WC predicts that hexagonal La6InPbGe (space group P-6, No. 174) (remark: doubtful: it includes the strain energy of another functional's geometry) has an energy of mixing from La6InGe2 and La6InPb2 in the P-62m structure of 2.433 meV/atom. HSE06 gives Ga substituting for Zn in BaCaZnS3 (space group Cmcm) (1 in 6) a calculated widest gap near the Fermi level of 2.403 eV and a calculated gap between filled and empty levels of 0.000 eV. r2SCAN+D3(BJ) gives a 2D slab of orthorhombic Sb4S3Se3 (space group Pmc2_1, No. 26) (2-layer) a mean electron mass of 0.23 m_e. r2SCAN gives the point defect La_{Y} in fergusonite yttrium niobate (1/8 substitution) a substitution energy of 0.50 eV. LDA gives trigonal RhCo (space group P-3m1, No. 164) a density of states within about 0.2 eV of the Fermi level of 1.368 states/eV per atom, a spin polarisation near the Fermi level of -18.20 % and a largest spin moment on one atom of 1.613 μB. r2SCAN+D3(BJ) gives the point defect S_{Mo}[0] (site 1 of 3) in trigonal Mo3VS5Se3 (space group P3m1, No. 156) (36-atom supercell, elemental reference states) a defect formation energy of 6.16 eV. r2SCAN gives the point defect Ti_{Si}[0] (next to 4 Si, 2 Ta and 2 Ti) in orthorhombic ZrTiTa2Si8 (space group Amm2, No. 38) (supercell of 36 atoms) a density of states within about 0.4 eV of the Fermi level of 0.399 states/eV per atom. PBEsol predicts that the (11-20) facet of trigonal HfZrO (space group P3m1, No. 156) (8.1-Å-thick slab) has a density of states within about 0.2 eV of the Fermi level of 0.633 states/eV per atom. PBEsol predicts that the point defect Ni_{Fe} in tetragonal FeAuZn (space group P4/nmm, No. 129) (1/8 substitution) has a density of states within about 0.4 eV of the Fermi level of 0.564 states/eV per atom, a spin polarisation near the Fermi level of -13.81 %, a net spin moment of the cell of 14.89 μB and a largest spin moment on one atom of 2.223 μB. r2SCAN predicts that the (110) facet of orthorhombic V2Ru2Ga (space group Cmcm, No. 63) (8.9-Å-thick slab) has a mean distance to the nearest neighbour of 2.441 Å, a distance between the film's outermost nuclei of 8.294 Å and a shortest distance between two atoms of 2.265 Å. rVV10 predicts that a 2D slab of monoclinic ZrSe2I2 (space group C2/m, No. 12) (layer count 1) has an ionization energy of 5.91 eV. r2SCAN gives the point defect Y_{Sr} (6-fold site) in monoclinic Sr3Ga2As4 (space group C2/c, No. 15) (1/12 substitution) a lattice constant a of 13.44 Å, a lattice constant b of 10.53 Å, a lattice constant c of 6.801 Å, a mean distance from the doped site to its 6 nearest neighbours of 2.988 Å and a change in volume per atom of -1.285 %.